Computed values

| formula | symmetry | system | theory | lattice thermal conductivity along the most conductive direction at 300 K (BTE, r2SCAN) [W/mK] | isotopically pure average lattice thermal conductivity at 300 K (r2SCAN, BTE) [W/mK] | r2SCAN BTE 4ph share of heat-carrying phonon scattering at T = 300 K [%] | Λ at κ$_{cum}$/κ$_L$ = 0.5 (r2SCAN phonon BTE, 300 K) [nm] | lattice thermal conductivity along the a axis at 300 K from the Boltzmann transport equation with r2SCAN [W/mK] | r2SCAN lattice thermal conductivity κ$_L$ in the b direction at 300 K from the phonon Boltzmann equation [W/mK] |
|---|---|---|---|---|---|---|---|---|---|
| Au1 Cs8 In8 Tl3 | R$\bar{3}$c, no. 167 | temperature: 300 | r2SCAN | 0.18 | 0.18 | 15.3 | 14.5 | 0.18 | 0.18 |